Calculated properties

| formula | functional | remark | result |
|---|---|---|---|
| cubic LaMg2(111)/orthorhombic Nb3B4(001) stack | r²SCAN+rVV10 | - | work of separation (WoS) 2.80 J/m2; minimum interfacial distance 2.83 angstrom; ΔΦ (LaMg2 relative to Nb3B4) -0.933 eV |
| hexagonal Pm(0001)/fcc Cu(100) stack, lattice match 4 | r²SCAN+rVV10 | - | work of separation (WoS) 2.74 J/m2; minimum interfacial distance 2.69 angstrom; ΔΦ (Pm relative to Cu) -1.27 eV |
| Fm-3m TaN(100) on R-3m RbHoS2(10-14) | r²SCAN+rVV10 | this method failed a lab check: work of separation | work of separation (WoS) 0.783 J/m2 |
| tetragonal Nb4N5(001)/bcc W(100) stack | r²SCAN+rVV10 | - | work of separation (WoS) 5.99 J/m2; minimum interfacial distance 2.00 angstrom; ΔΦ (Nb4N5 relative to W) -1.20 eV |
| Fe(110)–rock salt-type HfN(001) interface | r²SCAN+rVV10 | - | interfacial cleavage energy 3.35 J/m2; Wad (capped at 2γ_metal) 3.35 J/m2; angle of contact 79.6 deg; interlayer distance at the interface 2.26 angstrom |
| fcc Au(111)/hexagonal Ta2AlC(0001) stack | r²SCAN+rVV10 | - | work of separation (WoS) 4.20 J/m2; minimum interfacial distance 2.67 angstrom; ΔΦ (Au relative to Ta2AlC) 0.0761 eV |
| fluorite CaF2(111)/rock-salt LuN(100) stack | r²SCAN+rVV10 | - | work of separation (WoS) 0.949 J/m2; minimum interfacial distance 2.29 angstrom; interface dipole potential step ΔV -0.488 eV |
| hexagonal Hf(0001)/monoclinic BaBiO3(20-1) stack | r²SCAN+rVV10 | this method failed a lab check: work of separation | work of separation (WoS) 5.58 J/m2 |
| SnSe(100) [Pnma]/TiO2(100) [P42/mnm] stack | r²SCAN+rVV10 | - | work of separation (WoS) 0.337 J/m2; minimum interfacial distance 2.61 angstrom; interface dipole potential step ΔV -0.835 eV |
| δ-NbN(100)/cubic GaAs(110) stack | r²SCAN+rVV10 | this method failed a lab check: work of separation | work of separation (WoS) 1.17 J/m2 |
| hexagonal Tc(10-11)/tetragonal Ga2Te5(101) stack | r²SCAN+rVV10 | this method failed a lab check: work of separation | work of separation (WoS) 3.40 J/m2 |
| bilayer V2PdSe6 | r²SCAN+rVV10 | this method failed a lab check: work of separation | reversible work of separation per unit interface area 0.384 J/m2 |